Crystal & Space group & Method & Remark & E_mix (ref. Mn2Fe4CoNi5 and Mn2Fe4CoPd5, both Pmm2) [meV atom⁻¹] \\
\hline
Pd3Ni2CoFe4Mn2 & Pmm2, #25 & HSE03 & doubtful: it includes the strain energy of another functional's geometry & -64.91 \\